Calculated properties

r2SCAN run on ordered W0.375Mo0.625N (space group #8), biaxial ε∥ = +1%, (001) plane finished: density of states N(E) averaged over approximately EF ± 0.4 eV = 0.338 states/eV per atom, strain energy Es = 3.519 meV/atom, average in-plane stress (σxx + σyy)/2 (tensile > 0) = 5.603 GPa
PBE+U run on Mg2Cr3AlO8 (space group C2/m) finished: net spin moment = 0.2 μB/atom
r2SCAN run on β-silicon nitride finished: theoretical min. direct gap = 5.198 eV; vs measured: Si3N4 (c (cubic), Fd-3m): band gap 4.8 eV
PBEsol run on Mo2RhRu3W2 (space group #6) finished: formation energy per atom = 0.0 eV per atom